At the HISS + one-dimensional multiphonon theory with HSE06 coupling level, interstitial Mo in alpha-Al2O3 (R-3c) (net spin 2 μB at charge +2 and 1 μB at charge +1) (remark: from an extrapolated curve; other routes probably dominate; such values missed their lab check badly, and real capture can be far faster) shows a direct multiphonon capture cross-section at 300 K (electron capture at charge +2) of 2.2e-22 cm². According to RPBE on rescaled rev-vdW-DF2 geometries, Zr-substituted hexagonal MoSi2(10-11) (one Mo site, 1.2 Å below the Si-terminated surface) (remark: the same calculation in rev-vdW-DF2 missed its lab check on pure metals) has a substitution energy (Zr taken from solid Zr, Mo returned to solid Mo) of -0.37 eV and a segregation energy (from the like site 4.6 Å deep, negative if this site is favored) of -0.62 eV. According to ωB97X-D3(BJ), the TS of the protolysis SnCl4(g) + (CH3)2NNH2(g) → Sn(CH3N(CH3)NH)Cl3(g) + HCl(g) (singlet-state reaction) has a Sn-Cl distance (breaking bond) of 3.20 Å, a Sn-Cl Mayer bond order (breaking bond) of 0.21, a H-N distance (breaking bond) of 1.38 Å, a H-N Mayer bond order (breaking bond) of 0.29, a Sn-N distance (forming bond) of 2.06 Å and a Sn-N Mayer bond order (forming bond) of 0.84. According to TASK, a vacant Ga site holding 3 added H near the interface between amorphous SiO2 and the amorphous InGaZnO4 beneath it (d_int = 2.6 Å (in a-InGaZnO4, from interface #1)) (remark: one site in one model; a metastable level in HSE06; the glass itself may hold the carrier; includes a wider rearrangement of the stack; the same calculation in HSE06 missed its lab check) has a transition level above valence band of amorphous InGaZnO4 (+2/+1) of 0.87 eV. According to optB88-vdW//rev-vdW-DF2, Al(CH3)2(a) + WCl6(a) → Al(CH3)2Cl(a) + WCl5(a) on a W(110) surface (remark: the same calculation in rev-vdW-DF2 missed its lab check; no saddle was found on the path; further bonds break past the saddle; the top lies below the separated reactants or products) has an energy of the proposed path's top above the separately adsorbed reactants of -0.09 eV. At the HSE06 ΔSCF level, an O atom (bonded to 3 Ga at 1.87 to 1.99 Å; 2.9 Å from the defect's centre; 3.1 Å into the β-Ga2O3 from the interface) at an O vacancy (charge +2; 3.1 Å into the β-Ga2O3 from the interface) in a stack of β-Ga2O3(-201) capped with amorphous Al2O3 (remark: atoms' shifts narrowly missed their lab check; one small model of the interface; the glass has partly ordered) shows a core-level O 1s binding-energy shift (relative to the mean line inside the β-Ga2O3 without the defect) of 0.72 eV. At the RPBE on r2SCAN geometries level, Na on V's site in VN (P-6m2) (remark: not checked against measurements; a structure wasn't relaxed in its final electronic state) shows a solution energy (against bulk Na and bulk V) of 5.14 eV. According to HSE, Ti on Ga's site in Ga3AlP4 (P-43m) (an ordered alloy) (remark: this method missed its lab check on levels) has a zero phonon line (electron capture at charge +1) of 1.63 eV, a relaxation energy (electron capture at charge +1) of 0.17 eV, a mean phonon energy (electron capture at charge +1) of 42 meV, a lower bound on the Huang Rhys factor (electron capture at charge +1) of 4.1, a classical barrier to nonradiative capture (electron capture at charge +1) of 3.12 eV and an emission peak if radiative (electron capture at charge +1) of 1.46 eV. According to RPBE, a regular Si–O bond near the SiO2/4H-SiC interface on the polar faces, model 3 (0.2 Å into the amorphous SiO2 from interface 1, the Si face, (0001), of 4H-SiC against SiO2, total charge 0, reaction: Si-O + H2O → Si-OH + H-O) (remark: one path at one site in one model; not checked against measurements) has a reaction energy (final less initial state) of -0.34 eV. According to HSE06-D3(BJ) on r2SCAN+rVV10 geometries, a lone CO molecule on free-standing 2D h-BN with an 16-atom vacancy of four rings in a pyrene arrangement, the pore rim of 10 atoms each carrying one H (relaxed defect has out-of-plane asymmetry, one face labeled upper, at the transition state for passing through it) has a calculated gap between the filled and empty levels at Γ (in a periodic sheet of 122 atoms) of 4.81 eV. At the r2SCAN ΔSCF level, an O atom (neighbours Ga at 1.91 Å (which has 4 O), In at 2.05 Å (5 O), In at 2.14 Å (5 O); 2.52 Å from the defect) at an O vacancy holding one H (charge -1; as H on metal; the missing O was bonded to 2 In, 1 Ga and 1 Zn; nearest metals Ga at 1.9 Å, Zn at 2.1 Å, In at 2.2 Å, In at 2.4 Å and In at 3.6 Å) in amorphous InGaZnO_x (In/Ga/Zn molar ratio 3/2/1) (remark: not checked against measurements; a learned potential made the glass; it may ionize in a larger cell; metals trap two of the electrons, and in HSE06 such forms are almost never as stable as charge +1; without the cell's charged background, about 0.2 eV higher per unit of positive charge) shows a core-level O 1s binding-energy shift (relative to its element's mean in the defect-free film) of -0.78 eV. At the r2SCAN with a full core hole level, an O atom (neighbours Zn at 2.02 Å (which has 4 O), Zn at 2.06 Å (4 O), Zn at 2.07 Å (4 O), Zn at 2.11 Å (4 O), Zn at 2.16 Å (5 O)) in amorphous In-Zn-O with In:Zn = 1:5 (non-defective cell, melt-quench realization 5, spectrum broadened by 1 eV, photon energies calibrated using the experimental ZnO peak) (remark: not checked against measurements; a learned potential made the glass) shows a peak cross-section of the O K-edge absorption (1st of 2 peaks) of 1.36 Mb and a peak cross-section of the O K-edge absorption (2nd of 2 peaks) of 0.40 Mb. According to RPBE, Ag_5 cluster on the clean RuO2(110) surface (putative global minimum, unreacted with the surface) (remark: the same calculation in r2SCAN+rVV10 missed its lab check; the slab's magnetism may be an artefact) has a binding energy per atom against isolated adatoms (positive if bound) of 0.59 eV, an energy to detach one atom as an isolated adatom of 0.89 eV, an energy per atom relative to the bulk metal of 0.43 eV, a binding energy per atom against free atoms (positive if bound) of 1.59 eV and an energy to split into adsorbed clusters of 3 and 2 atoms of 0.39 eV. At the optB88-vdW on rev-vdW-DF2 geometries level, an ordered monolayer of C6H6O (R-OH → RO* + ½ H2, R = phenyl) on bare Ni(111) surface (1-molecule cell, 3.21 molecules/nm²) (remark: not checked against measurements; uncertain by about 0.2 μB) shows a change in the ferromagnetic slab's spin moment on coating of -0.4 μB per molecule. According to r2SCAN+rVV10, the reaction O-GaMe2* + AcOH → O-GaMe(OAc)* + CH4 (co-reactant's ligand exchange; following O-H* + GaMe3 → O-GaMe2* + CH4; the grafted Ga is bonded to one O and one OH of the surface) on α-cristobalite SiO2(101) surface with 4.9 single silanol groups/nm² (periodic cell with a 1.63 nm² cross section) has a highest occupied level of the slab (after the step, with any gaseous product gone, relative to vacuum) of -7.38 eV, a lowest unoccupied level of the slab (after the step, with any gaseous product gone, relative to vacuum) of -1.37 eV and a change in the cell's outward dipole (after the step, with any gaseous product gone, from the surface before the step) of 0.38 e Å. According to ωB97M-V//ωB97X-D3(BJ), the protolysis of Pt(MeCp)Me3 with HI in the gas phase, yielding Pt(CH3)3I + MeCpH (MeCpH: 1-methylcyclopentadiene) (remark: this method missed its lab check on transition metals' reaction enthalpies) has a Gibbs energy of reaction at 100 °C and 1 bar of 2.1 kJ/mol, a Gibbs energy of reaction at 200 °C and 1 bar of -2.7 kJ/mol, a Gibbs energy of reaction at 300 °C and 1 bar of -7.3 kJ/mol and a Gibbs energy of reaction at 400 °C and 1 bar of -11.7 kJ/mol. At the HSE06 on r2SCAN geometries level, a Ga atom (bonded to 4 O at 1.82 to 1.85 Å) (the higher in coupling of 2 such) in amorphous InGaZnO_x (In/Ga/Zn molar ratio 1/4/1) (defect-free quenched configuration #4) (remark: such values missed their lab check; a learned potential made the glass) shows a quadrupole coupling C_Q of ⁷¹Ga of 13.5 MHz. According to r2SCAN on r2SCAN+rVV10 geometries, an N atom (in C4H13N2Si; bonded to 2 C and Si, and to Hf of the surface) of the adsorbed product of the step O-H* + SiH(NMe2)3 → O-SiH(NMe2)2* + HNMe2 on hydroxylated monoclinic HfO2(-111) slab carrying 2.3 terminal OH groups, 2.3 bridging OH groups and 2.3 H2O molecules per square nanometer of surface (adsorption density 0.76 nm⁻²) (remark: the product may have lower forms) has a Bader charge of N (ground state) of -1.50 e, a Bader charge of N (with the core hole, counting its charge) of -1.32 e and an adsorbate's gain of Bader electrons with the core hole (which overstates the charge transfer) of 0.19. According to GGA-PBEsol, a foreign Ru atom on the (111) crystal face of Rh (Fm-3m) (unreconstructed (332) vicinal face, close-packed B ledges with triangular microfacets, 12.3 Å terraces, Ru(ad) in an hcp hollow on the terrace, one per 8.0 Å of ledge) has a height above the unrelaxed terrace of 1.59 Å and a shortest Ru-Rh distance of 2.33 Å. According to r²SCAN, diffusion of the pair of substitutional Cl and a vacancy on Al sites along the Σ3 (112)[1-10] symmetric tilt grain boundary in L12 Al3Sc (remark: not checked against measurements) has a migration barrier (along [1-10]) of 1.98 eV, a migration barrier (along [11-1]) of 1.93 eV, a migration barrier in the easiest direction minus the bulk's of 0.33 eV and a migration barrier in the easiest direction minus the bulk's, plus the segregation energy of -1.45 eV. At the r2SCAN+rVV10 with HSE06 band edges + a hydrogenic model with r2SCAN's band mass level, Nb replacing Pb in galena (PbS) (best-case growth conditions for incorporation, μ_Nb = -1.57 eV and μ_Pb = 0 eV with the elemental standard states as zero) (remark: not checked against measurements) shows a formation energy with Fermi level at valence band top (charge +2) of 0.52 eV, a formation energy with Fermi level at valence band top (charge +1) of 1.32 eV and a formation energy with Fermi level at valence band top (charge 0) of 2.12 eV. At the r2SCAN+rVV10//rev-vdW-DF2 level, the reaction SiHF* → SiF* + H* on Ir(100) (remark: not checked against measurements) shows a reaction energy (each species adsorbed separately) of -1.87 eV. At the PBEsol on r2SCAN geometries level, vacancy-mediated Pt diffusion in MoP (P-6m2) (substitutional on the Mo site, paired with V_Mo) (remark: not checked against measurements; a structure wasn't relaxed in its final electronic state; a saddle isn't fully relaxed; an upper bound; activation energies built on it missed their lab check) shows a migration barrier (within the (001) plane) of 3.91 eV, a upper bound on the migration barrier (in all three dimensions) of 5.56 eV and a top of the highest hop in which the guest moves (above the lowest guest-vacancy pair) of 0.72 eV. At the RPBE on r2SCAN geometries level, Pd migration by the vacancy mechanism in WSi2 (I4/mmm) (on Si's site, paired with a vacancy of Si, rich limits set by the pure elements or spontaneous vacancies, ignoring other compounds) (remark: the same calculation in r2SCAN missed its lab check; may not be converged with the cell's size; diffusion in real samples may be far faster) shows an activation energy of diffusion with equilibrium vacancies (W-rich) of 2.09 eV and an activation energy of diffusion with equilibrium vacancies (Si-rich) of 2.55 eV.